Computed values

Formula & Symmetry & Method & Result \\
\hline
kotulskite (PdTe) & P6$_{3}$/mmc & r²SCAN & phonon-limited resistivity at 300 K along the most conductive direction (r2SCAN) 22.31 μΩ-cm; resistivity anisotropy ρ$_{max}$/ρ$_{min}$ (r2SCAN) 1.56; electrical resistivity due to phonon scattering at 77 K, calculated with Ziman's formula and the r2SCAN functional 6.20 μΩ-cm; temperature coefficient of the phonon-limited resistivity at 300 K in r2SCAN 0.343 % per K; r2SCAN Drude scattering time τ at 300 K 5.1 fs; plasma energy ħω_p (r2SCAN) 5.71 eV \\
Cu$_{3}$SiSe$_{4}$ & I$\bar{4}$2m & r²SCAN & phonon-limited resistivity at 300 K along the most conductive direction (r2SCAN) 43.67 μΩ-cm; resistivity anisotropy ρ$_{max}$/ρ$_{min}$ (r2SCAN) 1.05; electrical resistivity due to phonon scattering at 77 K, calculated with Ziman's formula and the r2SCAN functional 7.60 μΩ-cm; temperature coefficient of the phonon-limited resistivity at 300 K in r2SCAN 0.366 % per K; r2SCAN Drude scattering time τ at 300 K 14.4 fs; plasma energy ħω_p (r2SCAN) 2.77 eV \\
Sc$_{2}$OsIr & Fm$\bar{3}$m & r²SCAN & phonon-limited resistivity at 300 K along the most conductive direction (r2SCAN) 3.28 μΩ-cm \\
Sc$_{3}$Ir$_{4}$Al & Pmmm & r²SCAN & phonon-limited resistivity at 300 K along the most conductive direction (r2SCAN) 2.92 μΩ-cm \\
Cu3SbSe4 & I-42m & r²SCAN & phonon-limited resistivity at 300 K along the most conductive direction (r2SCAN) 65.52 μΩ-cm \\
Sc$_{6}$AsS$_{3}$ & P2$_{1}$/m & r²SCAN & phonon-limited resistivity at 300 K along the most conductive direction (r2SCAN) 126.23 μΩ-cm \\
Mg$_{2}$Ti$_{5}$C$_{3}$ & R$\bar{3}$m & r²SCAN & phonon-limited resistivity at 300 K along the most conductive direction (r2SCAN) 14.16 μΩ-cm \\
ScCuSi & Pnma & r²SCAN & phonon-limited resistivity at 300 K along the most conductive direction (r2SCAN) 39.83 μΩ-cm \\